Computed values

Q: What does HSE06 on r2SCAN geometries give for an In atom (bonded to 5 O; 2.64 Å from the defect) at an O vacancy (charge 0; the missing O was bonded to 3 In and 1 Zn; nearest metals In at 1.7 Å, Zn at 1.7 Å, In at 2.3 Å, In at 2.6 Å and Ga at 3.6 Å) in InGaZnO$_4$ with an amorphous structure (remark: such values missed their lab check, which had only other elements; a learned potential made the glass)?
A: The indium-115 quadrupolar coupling C_Q is 297 MHz.

Q: What does r2SCAN meta-GGA give for an In atom (bonded to 4 O and 1 H; to 5 O without the defect; 1.93 Å from the defect) at an O vacancy holding one H (charge -1; as H on metal; the missing O was bonded to 2 In and 1 Ga; nearest metals In at 2.0 Å, In at 2.0 Å, In at 3.4 Å, In at 3.4 Å and In at 3.5 Å) in amorphous oxide of In and Ga in the atomic ratio 3:1 (remark: such values missed their lab check, which had only other elements; a learned potential made the glass; metals trap two of the electrons, and in HSE06 such forms are almost never as stable as charge +1)?
A: The indium-115 quadrupolar coupling C_Q is -110 MHz and the EFG asymmetry parameter η is 0.22.

Q: What does HSE06 on r2SCAN geometries give for an In atom (bonded to 6 O; 2.19 Å from the defect) at an O vacancy (charge +2; the missing O was bonded to 3 In; nearest metals In at 2.2 Å, In at 2.4 Å, In at 2.6 Å, In at 3.2 Å and Zn at 3.3 Å) in amorphous oxide of In and Zn in the atomic ratio 2:1 (remark: such values missed their lab check, which had only other elements; a learned potential made the glass)?
A: The indium-115 quadrupolar coupling C_Q is -161 MHz.

Task: estimate the HSE06 on r2SCAN geometries result for an In atom (bonded to 6 O; 3.91 Å from the defect) at an O vacancy holding one H (charge -1; as H on metal; the missing O was bonded to 4 In; nearest metals In at 1.7 Å, In at 1.9 Å, In at 2.2 Å, In at 3.1 Å and In at 3.7 Å) in amorphous In-Ga-Zn oxide (In:Ga:Zn = 10:1:1) (remark: such values missed their lab check, which had only other elements; a learned potential made the glass; it may ionize in a larger cell; metals trap two of the electrons, and in HSE06 such forms are almost never as stable as charge +1).
Answer: indium-115 quadrupolar coupling C_Q 182 MHz

Task: estimate the r2SCAN meta-GGA result for an In atom (neighbours O at 2.14, 2.16, 2.17, 2.23, 2.28 and 2.31 Å; nearest metal Zn at 2.79 Å; 3.24 Å from the defect) at interstitial H (charge +1; as a hydroxyl; nearest metals Zn at 2.3 Å, Ga at 2.4 Å, Ga at 2.7 Å, Zn at 2.9 Å and Zn at 3.1 Å) in amorphous oxide with a metal composition of In:Ga:Zn = 1:1:2 (remark: such values missed their lab check, which had only other elements; a learned potential made the glass; includes a lasting rearrangement of the glass).
Answer: indium-115 quadrupolar coupling C_Q -112 MHz and EFG asymmetry parameter η 0.68

Task: estimate the r2SCAN meta-GGA result for an In atom (bonded to 5 O at 2.09 to 2.28 Å) in amorphous In-Ga-Zn oxide (In:Ga:Zn = 3:1:1) (defect-free, quenched sample 3) (remark: such values missed their lab check, which had only other elements; a learned potential made the glass).
Answer: indium-115 quadrupolar coupling C_Q -138 MHz and EFG asymmetry parameter η 0.20

Task: estimate the LAK on r2SCAN geometries result for an In atom (bonded to 6 O at 2.12 to 2.28 Å) in amorphous oxide of In and Ga in the atomic ratio 1:2 (defect-free, quenched sample 1) (remark: such values missed their lab check, which had only other elements; a learned potential made the glass).
Answer: indium-115 quadrupolar coupling C_Q 154 MHz

Q: What does HSE06 on r2SCAN geometries give for an In atom (bonded to 6 O; 3.61 Å from the defect) at interstitial H (charge -1; as H on metal; nearest metals In at 1.8 Å, In at 2.0 Å, Zn at 3.0 Å, Zn at 3.0 Å and Zn at 3.2 Å) in amorphous In-Ga-Zn oxide (In:Ga:Zn = 1:1:4) (remark: such values missed their lab check, which had only other elements; a learned potential made the glass; usually not the lowest form at this charge; includes a lasting rearrangement of the glass)?
A: The indium-115 quadrupolar coupling C_Q is 277 MHz.

Q: What does r2SCAN meta-GGA give for an In atom (bonded to 5 O; to 4 O without the defect; 3.70 Å from the defect) at an O vacancy holding two H (charge 0; as two H on metals; the missing O was bonded to 4 In; nearest metals In at 2.2 Å, In at 2.2 Å, In at 2.2 Å, In at 2.3 Å and In at 3.7 Å) in amorphous oxide with a metal composition of In:Ga:Zn = 4:1:1 (remark: such values missed their lab check, which had only other elements; a learned potential made the glass; includes a lasting rearrangement of the glass)?
A: The indium-115 quadrupolar coupling C_Q is 220 MHz and the EFG asymmetry parameter η is 0.52.

Q: What does r2SCAN meta-GGA give for an In atom (bonded to 5 O; 3.51 Å from the defect) at interstitial H (charge -1; as a hydroxyl; nearest metals Zn at 2.2 Å, Zn at 2.4 Å, In at 2.6 Å, In at 2.6 Å and In at 2.7 Å) in amorphous oxide of In and Zn in the atomic ratio 1:1 (remark: such values missed their lab check, which had only other elements; a learned potential made the glass; metals trap two of the electrons, and in HSE06 such forms are almost never as stable as charge +1; includes a lasting rearrangement of the glass)?
A: The indium-115 quadrupolar coupling C_Q is -60 MHz and the EFG asymmetry parameter η is 0.86.

Q: What does LAK on r2SCAN geometries give for an In atom (bonded to 6 O; 3.84 Å from the defect) at an O vacancy holding one H (charge -1; as H on metal; the missing O was bonded to 1 Ga and 2 Zn; nearest metals In at 1.6 Å, In at 1.8 Å, Zn at 1.9 Å, Zn at 3.5 Å and In at 3.6 Å) in amorphous oxide with a metal composition of In:Ga:Zn = 5:1:3 (remark: such values missed their lab check, which had only other elements; a learned potential made the glass; it may ionize in a larger cell; metals trap two of the electrons, and in HSE06 such forms are almost never as stable as charge +1)?
A: The indium-115 quadrupolar coupling C_Q is -203 MHz.

Q: What does LAK on r2SCAN geometries give for an In atom (with a share of the trapped electrons; neighbours O at 2.12, 2.18, 2.20 and 2.33 Å; nearest metal In at 2.98 Å; 1.92 Å from the defect) at an O vacancy (charge 0; the missing O was bonded to 4 In; nearest metals In at 1.7 Å, In at 1.9 Å, In at 2.4 Å, In at 2.7 Å and In at 3.6 Å) in amorphous oxide with a metal composition of In:Ga:Zn = 2:1:1 (remark: such values missed their lab check, which had only other elements; a learned potential made the glass; the sign means little, as η is near 1)?
A: The indium-115 quadrupolar coupling C_Q is 124 MHz and the EFG asymmetry parameter η is 0.90.

Task: estimate the LAK on r2SCAN geometries result for an In atom (bonded to 4 O; to 5 O without the defect; 2.62 Å from the defect) at an O vacancy (charge +2; the missing O was bonded to 3 In; nearest metals In at 2.4 Å, In at 2.6 Å, In at 2.8 Å, In at 3.8 Å and In at 3.9 Å) in In$_2$O$_3$ with an amorphous structure (remark: such values missed their lab check, which had only other elements; a learned potential made the glass).
Answer: indium-115 quadrupolar coupling C_Q 247 MHz

Q: What does LAK on r2SCAN geometries give for an In atom (bonded to 5 O; 2.97 Å from the defect) at interstitial H (charge -1; as H on metal; nearest metals Zn at 1.7 Å, Zn at 1.7 Å, In at 3.0 Å, In at 3.2 Å and Ga at 3.3 Å) in amorphous oxide with a metal composition of In:Ga:Zn = 3:1:2 (remark: such values missed their lab check, which had only other elements; a learned potential made the glass; the structure isn't a minimum in HSE06; usually not the lowest form at this charge; includes a lasting rearrangement of the glass)?
A: The indium-115 quadrupolar coupling C_Q is 113 MHz.

Q: What does HSE06 on r2SCAN geometries give for an In atom (bonded to 5 O at 2.08 to 2.20 Å) in amorphous oxide with a metal composition of In:Ga:Zn = 2:3:1 (defect-free, quenched sample 1) (remark: such values missed their lab check, which had only other elements; a learned potential made the glass)?
A: The indium-115 quadrupolar coupling C_Q is 162 MHz.

Q: What does r2SCAN meta-GGA give for an In atom (bonded to 6 O; 2.76 Å from the defect) at interstitial H (charge +1; as a hydroxyl; nearest metals Ga at 2.4 Å, In at 2.7 Å, In at 2.8 Å, Ga at 3.1 Å and Ga at 3.3 Å) in amorphous oxide of In and Ga in the atomic ratio 1:1 (remark: such values missed their lab check, which had only other elements; a learned potential made the glass)?
A: The indium-115 quadrupolar coupling C_Q is -59 MHz and the EFG asymmetry parameter η is 0.83.

Q: What does r2SCAN with semicore states give for an In atom (bonded to 6 O at 2.08 to 2.27 Å) in amorphous oxide of In and Ga in the atomic ratio 2:1 (defect-free, quenched sample 2) (remark: such values missed their lab check, which had only other elements; a learned potential made the glass)?
A: The indium-115 quadrupolar coupling C_Q is -194 MHz.